Simulation summary

SevenNet-0 (machine-learned potential) gives trigonal SnSi<sub>7</sub>C<sub>4</sub>Ge<sub>4</sub> (P3m1, No. 156) a formation energy of 0.18 eV/atom.
PBEsol predicts that InSbOF5 (C2/m) has a formation energy of -2.09 eV/atom.